Crystal; Space group; System; Functional; Remark; Result
IrSi (iridium monosilicide); Pnma, orthorhombic; Ti_{i} defect; PBEsol on r2SCAN geometries; "not checked against measurements; it pushes an atom of Ir off its site"; solution energy (against bulk Ti) 1.30 eV
bare hex-La2O3(0001); -; ordered monolayer of the thiol C4H10S (R-SH → RS* + H*, R = butyl, H* on a surface anion), 3.74 molecules/nm², 2 per cell; rev-vdW-DF2; "this kind of calculation missed its lab check; includes a rearrangement of the surface"; monolayer thickness (from the uncoated surface's top atom to the molecules', not counting H) 5.3 Å
c-indium oxide; -; Sn_{In}-Zn_{In} pair, charge +1, spin 1/2, on the In site with 6 O at a mean 2.19 Å and the In site with 6 O at a mean 2.19 Å, about C1 symmetry, nucleus: In with 6 O at 2.15 to 2.27 Å, 2.27 Å from the atom with the most spin; r2SCAN on HSE06 geometries; a lower, rearranged state exists; "quadrupole coupling eQVzz/h of ¹¹⁵In 156 MHz; net spin on the atom (in its Voronoi cell) -0.005 electrons"
Ta_Pd substitutional defect in amorphous Pd80Si20; -; sample mean, one value per site; PBEsol on r2SCAN geometries; "not checked against measurements; a learned potential made the glass; sites were chosen for an easy hop of the host's atom"; barrier to hop into a neighbouring Pd vacancy 0.51 eV
hydroxylated monoclinic HfO2(-111), with 2.3 terminal OH and 2.3 bridging OH per nm²; -; "reaction O-AlMeCl* + H2O → O-AlCl(OH)* + CH4 (co-reactant's ligand exchange; following O-H* + AlMe2Cl → O-AlMeCl* + CH4; the grafted Al is bonded to one O and one OH of the surface), 1.31 nm² cell"; transition-state theory on r2SCAN+rVV10; "this method missed its lab check on barriers; a higher saddle may lie on the way; a lower path may exist; the barrier may be largely the molecule's release from another site"; "log10 of the rate of crossing the barrier in s⁻¹ (from the gas at 1 Torr, per free site, 400 °C) -0.6; log10 of the rate constant of crossing the barrier in s⁻¹ (from the adsorbed state, 100 °C) -9.8; log10 of the rate constant of crossing the barrier in s⁻¹ (from the adsorbed state, 200 °C) -5.0; log10 of the rate constant of crossing the barrier in s⁻¹ (from the adsorbed state, 300 °C) -1.9; log10 of the rate constant of crossing the barrier in s⁻¹ (from the adsorbed state, 400 °C) 0.3"
bare TiN(100); -; "surface Ti atom (bonded to 5 N, and to I of the adsorbate; level with the adsorbate-free surface's top heavy atom; one of 4 alike) beside intact adsorbed SiI4, coverage 0.86 per nm²"; r2SCAN+rVV10; "partly dissociated, with a bond stretched by over 18%; at best metastable, as a reacted form is lower"; "shortest bond length Ti-N 2.11 Å; longest bond length Ti-N 2.13 Å; bond length Ti-I (to the adsorbate) 2.85 Å"
wurtzite GaN; P63mc; Sc on Ga's site next to interstitial N, charge -1, C1 symmetry; PBEsol at r2SCAN's lattice; the structure may be metastable in r2SCAN; bond length N-N (at the defect) 1.438 Å
amorphous multicomponent oxide with In, Ga and Zn cations in a mole ratio of 2:1:2; -; "Zn atom (neighbours O at 1.96, 1.98, 2.09, 2.13 and 2.17 Å; nearest metal In at 2.85 Å), defect-free, melt-quenched sample 7"; HSE06 ΔSCF on r2SCAN geometries; "not checked against measurements; a learned potential made the glass"; core-level Zn 2p binding-energy shift (relative to its element's mean in the defect-free film) -0.36 eV
ZrSiO4; I41/amd; La on Zr's site next to Y on Zr's site, in its lowest form at each charge; DFT-HSE06; "the supercell may bias an open shell's anisotropy; not checked against measurements"; "slope of the formation energy with tensile biaxial strain in the (001) plane (charge -1, Fermi level at the valence band top) -423 meV/%; slope of the formation energy with tensile strain under uniaxial stress along [100] (charge -1, Fermi level at the valence band top, minimum over orientations) -215 meV/%; slope of the formation energy with tensile strain under uniaxial stress along [100] (charge -1, Fermi level at the valence band top, maximum over orientations) -190 meV/%"
amorphous multicomponent oxide with In, Ga and Zn cations in a mole ratio of 2:1:1; -; "O atom (bonded to 3 In; 3.60 Å from the defect) at an O vacancy holding two H (charge 0; as two H on metals; the missing O was bonded to 3 In; nearest metals In at 1.9 Å, In at 2.1 Å, In at 2.3 Å, In at 3.1 Å and Ga at 3.4 Å)"; HSE06 on r2SCAN geometries; "such values missed their lab check; a learned potential made the glass"; quadrupole coupling C_Q of ¹⁷O 4.36 MHz
glassy GeSe; -; reaction Ge-Se + H2O → Ge-OH + H-Se of one molecule with one Ge-Se bond, one typical site, bond length 2.37 Å, attacked Ge bound to 2 Se and 2 Ge, leaving Se bound to 2 Ge with a bond angle of 107°; r2SCAN on r2SCAN+rVV10 geometries; "barely checked against measurements; a learned potential made the glass; other bonds change too; probably about 0.2 eV too low, to judge by coupled cluster on molecules; the highest of 2 saddles; includes the molecule's move from another atom, where it may react more easily"; activation barrier (from the molecule's lowest state beside the bond) 0.99 eV
the aqueous equilibrium [Zn(H2O)6]²⁺ + C5H7NO4²⁻ ⇌ [Zn(C5H7NO4)(H2O)4] + 2 H2O; -; ligand, in any protonation state: L-glutamate; r2SCAN-D4/SMD//B3LYP-D4 with 12 explicit outer waters; "the same calculation in ωB97M-V/SMD missed its lab check; the method's mean absolute error on like measurements is 2.9 log units"; log10 of the binding constant at 25 °C 9.1